Simulation summary

At the anisotropic Eliashberg theory in PBEsol level, ordered Hf₀.₂₅Zr₀.₅Ti₀.₂₅Pt (space group P1, No. 1) shows a superconducting temperature by anisotropic Eliashberg theory of 0.0 K.
At the DFT-r2SCAN level, Hf2Ir5Be2In (space group P4/mbm) shows a density of 16.57 g/cm³, an energy above competing phases of -5 meV/atom, a cohesive energy of 6.66 eV/atom and a states at Fermi level of 0.28 per eV per atom.
According to DFT-r2SCAN, the (11-21) surface of TiO2 (space group P-31m) has a surface energy of 0.9 J/m2. Experiment gives TiO2 (rutile, P42/mnm) a mean surface energy of 2.2 J/m² (calorimetry).
According to HSEsol, MgAl₂Se₄ (space group R3̄m, No. 166) has a volume of 24 Å³/atom.
At the Boltzmann equation in r2SCAN+rVV10 level, NiPSe₃ (space group C2/m, No. 12) (remark: without scattering by spins) shows a ratio of the lattice thermal conductivity in r2SCAN with dispersion forces at 300 K in the best direction to that in the worst of 7.3, a lattice thermal conductivity in its worst direction at 300 K by the Boltzmann equation in r2SCAN of 1.53 W/(m K) and a mean lattice thermal conductivity at 300 K by the Boltzmann equation in r2SCAN of 7.70 W/(m K).
At the DFT-r2SCAN level, SrLaZrTaO₄N₂ (space group P2₁, No. 4) shows a bulk modulus of 179 GPa.
According to DFT-HSE06, CaZn₂TiTaN₅ (space group Cc, No. 9) has a formation energy of -0.9 eV/atom.
According to isotropic Eliashberg theory in r2SCAN, TiNb₂Se (space group P4/nmm, No. 129) (spin-orbit: if heavy) has a superconducting temperature by isotropic Eliashberg theory of 3.3 K.
At the r2SCAN+rVV10 level, InGa2AlSb4 (space group I-42m) shows a volume of 30 Å³/atom.
According to DFT-r2SCAN, the (221) surface of Co3Ni (space group Pm-3m) has a surface energy of 2.6 J/m2.
According to r2SCAN+U, Sr₆Ni₅O₁₅ (space group R3̄, No. 148) has a density of 5.45 g/cm³ and an energy above competing phases of 5 meV/atom.
At the r2SCAN+rVV10 level, Pt₇Hf₆SnS₂₈ (space group R3̄, No. 148) shows a volume of 21 Å³/atom.
At the DFT-r2SCAN level, Cs₂Cu₅NiSe₆ (space group P4̄m2, No. 115) shows a calculated band gap of 0.0 eV.
According to DFT-r2SCAN, α-ThSi2-type CaSi₂ has a bulk modulus of 66 GPa.
At the r2SCAN+rVV10 level, an ordered Cs₂TeSe₁.₅S₀.₅(211) slab (space group Pm, No. 6) shows a surface energy of 0.3 J/m2.
At the phonons at Γ and the response to a field (r2SCAN+rVV10) level, LuSc₅Au₆Sb₈ (space group I4̄, No. 82) (temperature: 600, bands: hse06, carriers: holes, doping: 19) shows a static permittivity, as AMSET was given it of 37.8 and a polar phonon's effective energy of 17 meV.
According to DFT-r2SCAN, Hf3Ti2SnB8 (space group P-6m2) has a formation energy of -1.0 eV/atom.
According to r2SCANh, YAgMgTe₃ (space group R3m, No. 160) has a calculated least direct gap of 2.61 eV, a density of 5.14 g/cm³ and an energy above competing phases of 17 meV/atom.
At the DFT-r2SCAN level, CoNi₂Si₆ (space group Immm, No. 71) shows a shear modulus of 90 GPa and a Young's modulus of 231 GPa.
At the DFT-r2SCAN level, a NaSbSe₂(100) slab (space group Fd3̄m, No. 227) shows a surface energy of 0.1 J/m2.
At the DFT-r2SCAN level, Sr7LaTa6V2O24 (space group R3) shows an energy above competing phases of 38 meV/atom.
At the strained cells' levels (r2SCAN, without spin-orbit coupling) level, NaMg₃NbAs₄ (space group P4̄3m, No. 215) (temperature: 600, bands: hse06, carriers: holes, doping: 19) shows a holes' deformation potential of 1.7 eV.
At the DFT-r2SCAN level, Co3Ni4Si13As (space group R3) shows a formation energy of -0.4 eV/atom.
At the DFT-r2SCAN level, TbZrSe₂ (space group R3̄m, No. 166) (remark: 4f moments left out) shows a largest atomic moment of 0.43 μB, a magnetisation of 0.00 T, a size of the spin polarisation at Fermi level of 0.00 % and a lead of parallel spins over the best other order of -6 meV per magnetic atom.
At the r2SCAN+rVV10 level, an ordered Cd₀.₆Zn₀.₄Te₀.₂Se₀.₈(110) slab (space group Imm2, No. 44) shows a surface energy of 0.6 J/m2.
At the DFT-r2SCAN level, Ni₂RhIr₂ (space group Cmcm, No. 63) shows a bulk modulus of 274 GPa.
According to phonons at Γ and the response to a field (r2SCAN+rVV10), ordered HgW₁.₅Mo₀.₅Se₃S (space group P3̄m1, No. 164) (temperature: 600, bands: hse06, carriers: electrons, doping: 19) has a static permittivity, as AMSET was given it of 14.1 and a polar phonon's effective energy of 18 meV.
At the DFT-HSE06 level, NbSI₃ (space group Pna2₁, No. 33) shows a calculated band gap of 1.8 eV.
According to DFT-r2SCAN, Sc₃CoC₄ (space group Immm, No. 71) (spin-orbit: if heavy) has a phonon-limited resistivity at 300 K along the best direction in r2SCAN, with any correction for spin-orbit coupling of 24.70 μΩ cm, a ratio of the highest to the lowest resistivity by direction in r2SCAN, with any correction for spin-orbit coupling of 7.63, a phonon-limited resistivity at 77 K by Ziman's formula in r2SCAN, with any correction for spin-orbit coupling of 3.16 μΩ cm, a rise of the phonon-limited resistivity with temperature at 300 K in r2SCAN, with any correction for spin-orbit coupling of 0.454 % per K, a Drude lifetime of the electrons at 300 K in r2SCAN, with any correction for spin-orbit coupling of 11.8 fs and a plasma energy in r2SCAN, with any correction for spin-orbit coupling of 3.18 eV.
According to DFT-r2SCAN, KYHf₃CN₄ (space group R3̄m, No. 166) has a shear modulus of 100 GPa and a Young's modulus of 247 GPa.
According to DD-RSH-CAM with spin-orbit coupling, LiCaCuSiS4 (space group P31) has a calculated excess of the least direct gap over the band gap by DD-RSH-CAM of 0.09 eV.
At the r2SCAN+rVV10 level, Mn2TeS (space group Pmn21) shows a bulk modulus of 39 GPa.